- ScRhCoSi₂ in I4̄m2, neutral Rh on the Co site, 25 atoms per supercell, pure elements as reference: r2SCAN formation energy E_f -0.91 eV
- Hf₂VS₄Se₂ in P3̄m1, neutral Hf on the vanadium site, 36 atoms per supercell, pure elements as reference: r2SCAN (remark: doubtful: it includes the strain energy of another functional's geometry) formation energy E_f -2.04 eV
- Hf₄NbCN₄ in Cm, neutral Nb on the Hf site (site 4 of 4), 30 atoms per supercell, pure elements as reference: SevenNet-0 (machine-learned potential) formation energy E_f 1.43 eV
- ordered Si₀.₅Ge₀.₅ in R3, neutral Ge vacancy (next to 2 Ge and 2 Si), 32-atom supercell, Ge-rich conditions: PET-MAD-S 1.6 (machine-learned potential) formation energy E_f 1.78 eV